First-principles data

- amorphous InGaO_x (In/Ga = 1/2), O atom (bonded to 2 In and 1 Ga; 3.32 Å from the defect) at an O vacancy holding one H (charge +1; as H on metal; the missing O was bonded to 3 Ga; nearest metals Ga at 1.9 Å, Ga at 1.9 Å, Ga at 2.6 Å, In at 3.2 Å and Ga at 3.3 Å): LAK on r2SCAN geometries (remark: such values missed their lab check; a learned potential made the glass) ¹⁷O quadrupole coupling constant (C_Q) 4.48 MHz
- amorphous GaZnO_x (Ga/Zn = 2/1), O atom (bonded to 2 Ga and 1 Zn; 3.06 Å from the defect) at interstitial H (charge -1; as H on metal; nearest metals Zn at 1.7 Å, Ga at 1.7 Å, Ga at 2.8 Å, Ga at 3.0 Å and Ga at 3.4 Å): HSE06 on r2SCAN geometries (remark: such values missed their lab check; a learned potential made the glass; usually not the lowest form at this charge) ¹⁷O quadrupole coupling constant (C_Q) 4.90 MHz
- amorphous InGaO_x (In/Ga = 1/5), O atom (bonded to 3 Ga; 3.46 Å from the defect) at interstitial H (charge +1; as a hydroxyl; nearest metals Ga at 2.5 Å, Ga at 2.6 Å, In at 2.8 Å, Ga at 2.8 Å and In at 2.9 Å): LAK on r2SCAN geometries (remark: such values missed their lab check; a learned potential made the glass) ¹⁷O quadrupole coupling constant (C_Q) 3.90 MHz